Formula; System; Theory; Remark; Result
the gas-phase reaction IrCp(CO)(thf) → IrCp(thf) + CO; thf: tetrahydrofuran; a collision-limit estimate on ωB97M(2)//PBE0-D3(BJ); not checked against measurements; "log10 of an upper bound on the high-pressure rate constant in s⁻¹ (200 °C) -12.7; log10 of an upper bound on the high-pressure rate constant in s⁻¹ (300 °C) -7.1; log10 of an upper bound on the high-pressure rate constant in s⁻¹ (400 °C) -3.3"
Si at the (11-21)[1-100] symmetric tilt grain boundary in hcp Ru; 1.19 solute atoms/nm²; r2SCAN; this method missed its lab check; segregation energy from its most stable site in bulk Ru (negative if bound) (most stable site) -0.76 eV
amorphous SiO2 of ordinary density, built by bond switching; one triplet O2 molecule; transition-state theory on r²SCAN on r²SCAN+rVV10 geometries; "the same calculation in r2SCAN+rVV10 missed its lab check on average over such films; the glass is a bond-switching model; the search can miss sites where the gas takes an electron or reacts; uncertain by an order of magnitude or more; this model of silica is too open, and so too permeable"; "log10 of the permeability in mol/(m s Pa) (dilute gas, 25 °C, median over 5 cells) -27.5; log10 of the permeability in mol/(m s Pa) (dilute gas, 200 °C, median over 5 cells) -23.0; log10 of the permeability in mol/(m s Pa) (dilute gas, 400 °C, median over 5 cells) -20.7; log10 of the permeability in mol/(m s Pa) (dilute gas, 900 °C, median over 5 cells) -18.2"
CH3O adlayer on the Si-terminated Mo5Si3 (110) facet; periodic surface cell of 1.01 square nanometres; rev-vdW-DF2; "not checked against measurements; the surface itself rearranges; at best metastable in rev-vdW-DF2; may be far too high, as forms that rebuild the surface were set aside"; mean formation energy per adsorbate (13.9 per nm², against CH4(g), H2O(g) and H2(g)) 1.24 eV